Rb<sub>2</sub>TiCl<sub>4</sub>Br<sub>2</sub> (space group I4/mmm), under biaxial strain of +0.8% in the (001) plane by GGA-PBEsol → min. optical phonon freq. at Γ (imag. as negative) 20.75 cm-1
Be2Sn2P3Sb (space group C2) by PET-OMat-S (machine-learned potential) → min. optical phonon freq. at Γ (imag. as negative) 84.82 cm-1
TiSnS3Se (space group Pm) by r2SCAN+D3(BJ) → min. optical phonon freq. at Γ (imag. as negative) -78.87 cm-1
Y2NBi (space group P4/nmm), +2% biaxial strain in the (110) plane by PET-OMAD-S (machine-learned potential) → min. optical phonon freq. at Γ (imag. as negative) 47.48 cm-1
Lu2TeS (space group R3m), on the lattice of Sc2TeS by GGA-PBEsol → min. optical phonon freq. at Γ (imag. as negative) 124.8 cm-1
Cd<sub>3</sub>Zn<sub>2</sub>Te<sub>5</sub> (space group I-4m2) by GGA-PBEsol → min. optical phonon freq. at Γ (imag. as negative) 30.52 cm-1
Ca<sub>2</sub>HfZrSb<sub>4</sub> (space group P2/m) by GGA-PBEsol → min. optical phonon freq. at Γ (imag. as negative) 52.93 cm-1
VCo2Zn (space group P4/mmm) by GGA-PBEsol → min. optical phonon freq. at Γ (imag. as negative) 177.8 cm-1
In<sub>4</sub>PAs<sub>2</sub>Sb (space group P-42m) by r2SCAN meta-GGA → min. optical phonon freq. at Γ (imag. as negative) 50.98 cm-1, mean phonon thermal conductivity κ<sub>ph</sub> at a temperature of 300 K 17.11 W/mK, lattice thermal conductivity κ<sub>⊥</sub> (normal to c) at room temperature 16.64 W/mK, average κ<sub>L</sub> at room temperature (isotopically pure) 17.17 W/mK
HfRuFe4 (space group F-43m, No. 216) by HSE06 hybrid DFT → min. optical phonon freq. at Γ (imag. as negative) 143.8 cm-1
Mg<sub>3</sub>V<sub>2</sub>O<sub>8</sub> (space group Cmce) by r2SCAN meta-GGA → min. optical phonon freq. at Γ (imag. as negative) 144.1 cm-1, mean electronic dielectric constant ε<sub>∞</sub> 3.559, long-wavelength index of refraction (isotropic average) 1.887
zinc-blende SiGe (space group F-43m), +3.6% biaxial strain in the (111) plane by GGA-PBEsol → min. optical phonon freq. at Γ (imag. as negative) 374.3 cm-1, mean phonon thermal conductivity κ<sub>ph</sub> at a temperature of 300 K 82.69 W/mK, lattice thermal conductivity κ<sub>⊥</sub> (normal to c) at room temperature 81.58 W/mK, lattice thermal conductivity κ<sub>L</sub> along c at room temperature 84.90 W/mK, average κ<sub>L</sub> at room temperature (isotopically pure) 116.7 W/mK
Rb<sub>4</sub>AuHCl<sub>2</sub> (space group P2/m), in the unit cell of Cs<sub>4</sub>AuHCl<sub>2</sub> by MACE-MPA-0 (machine-learned potential) → min. optical phonon freq. at Γ (imag. as negative) 29.41 cm-1
Sr<sub>2</sub>Ca<sub>2</sub>Bi<sub>2</sub>S (space group I4/mmm) by PET-MAD-S 1.6 (machine-learned potential) → min. optical phonon freq. at Γ (imag. as negative) 51.82 cm-1
Sc6As3TeSe2 (space group C2/m) by SevenNet-0 (machine-learned potential) → min. optical phonon freq. at Γ (imag. as negative) 64.95 cm-1
Mg<sub>3</sub>Nb<sub>2</sub>O<sub>8</sub> (space group C2/m) by r2SCAN meta-GGA → min. optical phonon freq. at Γ (imag. as negative) 124.6 cm-1
HfAgSn<sub>2</sub> (space group P4/mmm) by PET-OMAD-S (machine-learned potential) → min. optical phonon freq. at Γ (imag. as negative) 87.32 cm-1
wurtzite ZnTe (space group P6<sub>3</sub>mc), uniaxial strain ε = -0.75% along [11-20] by GGA-PBEsol → min. optical phonon freq. at Γ (imag. as negative) 41.33 cm-1, mean phonon thermal conductivity κ<sub>ph</sub> at a temperature of 300 K 17.71 W/mK, lattice thermal conductivity κ<sub>⊥</sub> (normal to c) at room temperature 17.57 W/mK, lattice thermal conductivity κ<sub>L</sub> along c at room temperature 18.00 W/mK, average κ<sub>L</sub> at room temperature (isotopically pure) 18.38 W/mK; vs experimental value: unstrained ZnTe (cubic, F-43m): thermal conductivity 0.18 W/(cm K) (300 K)
MgZnTh2N4 (space group Pmm2) by GGA-PBEsol → min. optical phonon freq. at Γ (imag. as negative) 75.81 cm-1
NaBiS<sub>2</sub> (space group R-3m) by r2SCAN meta-GGA → min. optical phonon freq. at Γ (imag. as negative) 78.30 cm-1, mean electronic dielectric constant ε<sub>∞</sub> 7.621, long-wavelength index of refraction (isotropic average) 2.761
Ni<sub>5</sub>SiAs (space group P4/mmm) by GGA-PBEsol → min. optical phonon freq. at Γ (imag. as negative) 148.8 cm-1
K<sub>5</sub>AuO<sub>2</sub>Se (space group P4/mmm), in the unit cell of K<sub>5</sub>AuO<sub>2</sub>Te by GGA-PBEsol → min. optical phonon freq. at Γ (imag. as negative) 51.66 cm-1
GaB<sub>2</sub>N<sub>2</sub>As (space group P3m1), in the unit cell of GaB<sub>2</sub>N<sub>2</sub>P by rVV10 → min. optical phonon freq. at Γ (imag. as negative) -65.56 cm-1
HfZr<sub>3</sub>Cu<sub>2</sub> (space group P4mm), in the unit cell of HfZr<sub>3</sub>Au<sub>2</sub> by GGA-PBEsol → min. optical phonon freq. at Γ (imag. as negative) 59.84 cm-1
Mg<sub>2</sub>Zn<sub>3</sub>Se<sub>5</sub> (space group R3m) by PET-MAD-S 1.6 (machine-learned potential) → min. optical phonon freq. at Γ (imag. as negative) 35.60 cm-1, mean phonon thermal conductivity κ<sub>ph</sub> at a temperature of 300 K 13.50 W/mK, lattice thermal conductivity κ<sub>⊥</sub> (normal to c) at room temperature 15.24 W/mK, lattice thermal conductivity κ<sub>L</sub> along c at room temperature 10.02 W/mK, average κ<sub>L</sub> at room temperature (isotopically pure) 14.39 W/mK
LiBiCl<sub>6</sub> (space group P312) by vdW-DF3-opt1 → min. optical phonon freq. at Γ (imag. as negative) 63.91 cm-1
BiHBr<sub>2</sub> (space group P6<sub>3</sub>/mmc), in the unit cell of YHBr<sub>2</sub> by HSE06+D3 → min. optical phonon freq. at Γ (imag. as negative) -66.88 cm-1
LiAuC<sub>2</sub> (space group P-6m2) by r2SCAN meta-GGA → min. optical phonon freq. at Γ (imag. as negative) 132.3 cm-1
Nb8AsP7 (space group Cmm2) by r2SCAN meta-GGA → min. optical phonon freq. at Γ (imag. as negative) 92.31 cm-1
SrFeCoSi2 (space group I-4m2), +1.5% biaxial strain in the (001) plane by GGA-PBEsol → min. optical phonon freq. at Γ (imag. as negative) 154.8 cm-1
AgTlTe (space group Pnma), +0.8% biaxial strain in the (001) plane by GGA-PBEsol → min. optical phonon freq. at Γ (imag. as negative) 23.21 cm-1
Li<sub>4</sub>BaP<sub>2</sub> (space group R-3m) by GGA-PBEsol → min. optical phonon freq. at Γ (imag. as negative) 90.00 cm-1, mean electronic dielectric constant ε<sub>∞</sub> 8.560, mean phonon thermal conductivity κ<sub>ph</sub> at a temperature of 300 K 3.285 W/mK, lattice thermal conductivity κ<sub>⊥</sub> (normal to c) at room temperature 3.604 W/mK, lattice thermal conductivity κ<sub>L</sub> along c at room temperature 2.648 W/mK, average κ<sub>L</sub> at room temperature (isotopically pure) 3.328 W/mK